- additional Si adatom on Ru(0001) already carrying 15.7 Si atoms/nm², 1.02 nm² surface supercell: RPBE//rev-vdW-DF2 (remark: the same calculation in rev-vdW-DF2 missed its lab check on clean surfaces; the layer is metastable) formation energy (reference species: SiH4(g), H2(g)) -0.24 eV, ΔΔE_ads vs. clean surface (positive = weaker binding) 0.61 eV
- MoI/Mo5Si3(110) (Si-terminated): r2SCAN+rVV10//rev-vdW-DF2 (remark: the same calculation in rev-vdW-DF2 missed its lab check) reaction energy of formation from solid molybdenum, gaseous HI and gaseous H2 -1.13 eV
- the Cu vacancy on fcc Cu(111), in a larger cell of 150 sites, ideal cut: PBEsol (remark: not checked against measurements) E_form vs. bulk 0.94 eV
- CH2 on Rh(211): rev-vdW-DF2 (remark: this method missed its lab check) formation energy (reference species: CH4(g), H2(g)) 0.52 eV